First-principles data

According to DFT (r2SCAN), nickel rhodium telluride (NiRh2Te4) (No. 12) has a field gradient Vzz (Ni) of -5.13 ×10²¹ V/m², a field gradient's asymmetry (Ni) of 0.41, a quadrupole coupling size (Ni) of 20.1 MHz, a highest NQR line (Ni) of 10.3 MHz, a field gradient Vzz (Rh) of 1.82 ×10²¹ V/m² and a field gradient's asymmetry (Rh) of 0.04.
According to r²SCAN+rVV10, SrBr2·6H2O (P321) has a field gradient Vzz (Sr) of 0.25 ×10²¹ V/m², a field gradient's asymmetry (Sr) of 0.00, a quadrupole coupling size (Sr) of 1.85 MHz, a highest NQR line (Sr) of 0.308 MHz, a field gradient Vzz (Br) of -5.89 ×10²¹ V/m² and a field gradient's asymmetry (Br) of 0.00.
According to DFT (r2SCAN), cesium rubidium indium fluoride (Cs2RbInF6) (No. 225) has a field gradient Vzz (Cs) of 0.00 ×10²¹ V/m², a field gradient Vzz (Rb) of 0.00 ×10²¹ V/m², a field gradient Vzz (In) of 0.00 ×10²¹ V/m², a field gradient Vzz (F) of 6.08 ×10²¹ V/m² and a field gradient's asymmetry (F) of 0.00.
At the DFT (r2SCAN) level, intermetallic La3Ga2Al4 (No. 12) shows a field gradient Vzz (Ga) of 1.23 ×10²¹ V/m², a field gradient's asymmetry (Ga) of 0.41, a quadrupole coupling size (Ga) of 5.07 MHz and a highest NQR line (Ga) of 2.60 MHz.
At the r²SCAN+rVV10 level, cesium magnesium scandium sulfide (CsMgScS3) (No. 63) shows a field gradient Vzz (Cs) of 8.76 ×10²¹ V/m², a field gradient's asymmetry (Cs) of 0.05, a quadrupole coupling size (Cs) of 0.727 MHz, a highest NQR line (Cs) of 0.156 MHz, a field gradient Vzz (Mg) of -1.26 ×10²¹ V/m² and a field gradient's asymmetry (Mg) of 0.46.
At the r²SCAN+rVV10 level, vacancy-ordered double perovskite K2TiCl6 (Fm-3m) shows a field gradient Vzz (K) of 0.00 ×10²¹ V/m², a field gradient Vzz (Ti) of 0.00 ×10²¹ V/m², a field gradient Vzz (Cl) of 7.04 ×10²¹ V/m², a field gradient's asymmetry (Cl) of 0.00, a quadrupole coupling size (Cl) of 13.9 MHz and a highest NQR line (Cl) of 6.95 MHz.
At the DFT (r2SCAN) level, BaGa2As2O7 (No. 155) shows a field gradient Vzz (Ba) of -2.65 ×10²¹ V/m², a field gradient's asymmetry (Ba) of 0.00, a quadrupole coupling size (Ba) of 15.1 MHz, a highest NQR line (Ba) of 7.56 MHz, a field gradient Vzz (Ga) of -4.15 ×10²¹ V/m² and a field gradient's asymmetry (Ga) of 0.00.
According to DFT (r2SCAN), intermetallic LaPdAgIn (No. 160) has a field gradient Vzz (La) of -4.04 ×10²¹ V/m², a field gradient's asymmetry (La) of 0.00, a quadrupole coupling size (La) of 20.1 MHz, a highest NQR line (La) of 4.31 MHz, a field gradient Vzz (Pd) of 14.2 ×10²¹ V/m² and a field gradient's asymmetry (Pd) of 0.00.
At the DFT (r2SCAN) level, lanthanum ruthenium aluminum boride (LaRu2Al2B) (No. 123) shows a field gradient Vzz (B) of 1.65 ×10²¹ V/m², a field gradient's asymmetry (B) of 0.00, a quadrupole coupling size (B) of 1.62 MHz and a highest NQR line (B) of 0.811 MHz.
At the DFT (r2SCAN) level, intermetallic YCo2RuGa4 (No. 166) shows a field gradient Vzz (Y) of -0.17 ×10²¹ V/m², a field gradient's asymmetry (Y) of 0.11, a field gradient Vzz (Co) of -0.10 ×10²¹ V/m², a field gradient's asymmetry (Co) of 1, a quadrupole coupling size (Co) of 0.970 MHz and a highest NQR line (Co) of 0.186 MHz.
At the DFT (r2SCAN) level, nickel palladium boride (NiPdB) (No. 11) shows a field gradient Vzz (Ni) of -2.38 ×10²¹ V/m², a field gradient's asymmetry (Ni) of 0.47, a quadrupole coupling size (Ni) of 9.34 MHz, a highest NQR line (Ni) of 4.84 MHz, a field gradient Vzz (Pd) of -3.99 ×10²¹ V/m² and a field gradient's asymmetry (Pd) of 0.52.
At the DFT (r2SCAN) level, Ca3SbBO3 (No. 194) shows a field gradient Vzz (Sb) of -4.11 ×10²¹ V/m², a field gradient's asymmetry (Sb) of 0.00, a quadrupole coupling size (Sb) of 53.9 MHz, a highest NQR line (Sb) of 16.2 MHz, a field gradient Vzz (B) of 2.83 ×10²¹ V/m² and a field gradient's asymmetry (B) of 0.00.
According to DFT (r2SCAN), intermetallic ScHf3Zr6 (No. 12) has a field gradient Vzz (Sc) of 1.95 ×10²¹ V/m², a field gradient's asymmetry (Sc) of 0.44, a quadrupole coupling size (Sc) of 10.4 MHz and a highest NQR line (Sc) of 2.18 MHz.
According to DFT (r2SCAN), lithium actinium neptunium sulfide (LiAc2NpS6) (No. 14) has a field gradient Vzz (Li) of 0.077 ×10²¹ V/m², a field gradient's asymmetry (Li) of 0.67, a quadrupole coupling size (Li) of 0.075 MHz, a highest NQR line (Li) of 0.040 MHz, a field gradient Vzz (Ac) of -12.9 ×10²¹ V/m² and a field gradient's asymmetry (Ac) of 0.52.
According to DFT (r2SCAN), BaYB12 (Fm-3m) has a field gradient Vzz (Ba) of 0.00 ×10²¹ V/m², a field gradient Vzz (Y) of 0.00 ×10²¹ V/m², a field gradient Vzz (B) of -1.08 ×10²¹ V/m², a field gradient's asymmetry (B) of 0.18, a quadrupole coupling size (B) of 1.06 MHz and a highest NQR line (B) of 0.533 MHz.
According to r²SCAN+rVV10, Fr2BeTe2 (Ibam) has a field gradient Vzz (Te) of -16.0 ×10²¹ V/m² and a field gradient's asymmetry (Te) of 0.44.
At the DFT (r2SCAN) level, intermetallic Sc5PdPt2 (No. 55) shows a field gradient Vzz (Pd) of -15.5 ×10²¹ V/m², a field gradient's asymmetry (Pd) of 0.45, a quadrupole coupling size (Pd) of 247 MHz and a highest NQR line (Pd) of 71.4 MHz.
According to r²SCAN+U, SrCa7Mn5Ti3O22 (No. 1) has a field gradient Vzz (Sr) of 10.5 ×10²¹ V/m², a field gradient's asymmetry (Sr) of 0.92, a quadrupole coupling size (Sr) of 77.4 MHz and a highest NQR line (Sr) of 12.0 MHz.
At the r²SCAN+rVV10 level, C7H7N3OS (No. 2) shows a field gradient Vzz (O) of -12.8 ×10²¹ V/m², a field gradient's asymmetry (O) of 0.69, a quadrupole coupling size (O) of 7.93 MHz, a highest NQR line (O) of 2.21 MHz, a field gradient Vzz (S) of 15.7 ×10²¹ V/m² and a field gradient's asymmetry (S) of 0.60.
At the DFT (r2SCAN) level, intermetallic Hf3Co2Ga4 (No. 174) shows a field gradient Vzz (Hf) of -12.2 ×10²¹ V/m², a field gradient's asymmetry (Hf) of 0.45, a quadrupole coupling size (Hf) of 993 MHz and a highest NQR line (Hf) of 208 MHz.
According to r²SCAN+rVV10, C7H5FO2 (No. 14) has a field gradient Vzz (F) of 27.6 ×10²¹ V/m² and a field gradient's asymmetry (F) of 0.24.
At the DFT (r2SCAN) level, intermetallic Ta2FeRh9 (No. 123) shows a field gradient Vzz (Ta) of -1.32 ×10²¹ V/m², a field gradient's asymmetry (Ta) of 0.00, a quadrupole coupling size (Ta) of 101 MHz, a highest NQR line (Ta) of 21.7 MHz, a field gradient Vzz (Fe) of 0.70 ×10²¹ V/m² and a field gradient's asymmetry (Fe) of 0.00.
At the DFT (r2SCAN) level, intermetallic Mg2Ag3Al (No. 63) shows a field gradient Vzz (Mg) of -0.56 ×10²¹ V/m², a field gradient's asymmetry (Mg) of 0.16, a quadrupole coupling size (Mg) of 2.68 MHz, a highest NQR line (Mg) of 0.799 MHz, a field gradient Vzz (Al) of -0.07 ×10²¹ V/m² and a field gradient's asymmetry (Al) of 0.52.
At the DFT (r2SCAN) level, ZrMo2O8 (P-3m1) shows a field gradient Vzz (Zr) of 0.80 ×10²¹ V/m², a field gradient's asymmetry (Zr) of 0.01, a quadrupole coupling size (Zr) of 3.39 MHz, a highest NQR line (Zr) of 1.02 MHz, a field gradient Vzz (Mo) of -0.62 ×10²¹ V/m² and a field gradient's asymmetry (Mo) of 0.01.